TaN (space group P63/mmc) was studied in PBEsol (remark: doubtful), where its average Fermi velocity equals 4.418 10⁵ m/s. SiS2 (space group P6222) was studied in r²SCAN, where its theoretical density equals 1.941 g/cc, its ⟨dNN⟩ equals 2.136 angstrom, its cell length a equals 6.284 angstrom, its c lattice constant equals 6.918 angstrom and its mean bond length between the S site and its 2 nearest neighbours equals 2.136 angstrom. Experiment gives SiS2 (Ibam) a density of 2020 kg/m³ (298 K). Within PBEsol, GeTaNbO6 (space group P42nm) is found to have a directionally averaged hole effective mass (harmonic mean) of 0.996 m_e. ordered Ta0.25Nb0.75P (space group Pmm2) was studied in MACE-MPA-0 (machine-learned potential) (remark: without LO-TO splitting), where its highest optical phonon frequency at Γ equals 294 cm-1.